First-principles data

Q: What does r2SCAN give for a neutral N monovacancy (V$_{N}$) in B1 HfN (32-atom supercell, N-rich conditions) (remark: doubtful: it includes the strain energy of another functional's geometry)?
A: The formation energy is 3.50 eV.

Task: estimate the PBE result for a neutral S monovacancy (V$_{S}$) (site 4 of 4) in orthorhombic NbW$_2$MoS$_8$ (Pmm2, no. 25) (24-atom simulation cell, with respect to the elemental phases) (remark: doubtful: it includes the strain energy of another functional's geometry).
Answer: formation energy 3.15 eV

Q: What does PBEsol give for a neutral O monovacancy (V$_{O}$) (site 2 of 3) in monoclinic NaLiTaNbO$_6$ (C2, no. 5) (30-atom simulation cell, with respect to the elemental phases)?
A: The formation energy is 5.79 eV.

Task: estimate the PBEsol result for a neutral Au monovacancy (V$_{Au}$) (next to 4 Ag and 8 Au) in tetragonal Ag$_3$Au$_5$ (I4/mmm, no. 139) (32-atom supercell, Au-rich conditions).
Answer: formation energy 0.88 eV

Q: What does PET-OMat-S (machine-learned potential) give for a neutral Al monovacancy (V$_{Al}$) (next to 3 N and 1 P) in trigonal Al$_3$NP$_2$ (P3m1, no. 156) (24-atom simulation cell, with respect to the elemental phases)?
A: The formation energy is 4.46 eV.

Task: estimate the RPBE result for a neutral Ge-on-Pd antisite (site 1 of 2) in PdNiGeSi (Pm) (32-atom cell, from the pure elements) (remark: doubtful: it includes the strain energy of another functional's geometry).
Answer: formation energy 2.95 eV

Task: estimate the r2SCAN result for a neutral F interstitial (F$_{i}$) in tetragonal Si$_4$C$_3$Ge (P-4m2, no. 115) (32-atom simulation cell, with respect to the elemental phases).
Answer: formation energy -1.79 eV

Q: What does revTPSS give for a neutral B interstitial (B$_{i}$) in orthorhombic FeAl$_6$ (Cmcm, no. 63) (28-atom supercell, Al-rich conditions) (remark: doubtful: it includes the strain energy of another functional's geometry)?
A: The formation energy is 1.40 eV.

Q: What does r2SCAN give for the neutral Al self-interstitial (Al$_{i}$) in triclinic Ga$_2$AlP$_3$ (P-1, no. 2) (24-atom simulation cell, with respect to the elemental phases) (remark: doubtful: it includes the strain energy of another functional's geometry)?
A: The formation energy is 2.13 eV.

Q: What does LDA give for the neutral B self-interstitial (B$_{i}$) in monoclinic Na$_3$BN$_2$ (P2$_1$/c, no. 14) (24-atom simulation cell, with respect to the elemental phases) (remark: doubtful: it includes the strain energy of another functional's geometry)?
A: The formation energy is 2.61 eV.

Task: estimate the LDA result for a neutral Ge monovacancy (V$_{Ge}$) (site 2 of 3) in trigonal Si$_2$CGe (P3m1, no. 156) (36-atom simulation cell, with respect to the elemental phases) (remark: doubtful: it includes the strain energy of another functional's geometry).
Answer: formation energy -1.71 eV

Task: estimate the PBEsol result for neutral antisite As on the Ga sublattice (As$_{Ga}$) (site 4 of 5) in trigonal Ga$_5$AlAs$_6$ (P3m1, no. 156) (36-atom simulation cell, with respect to the elemental phases) (remark: doubtful).
Answer: formation energy 1.92 eV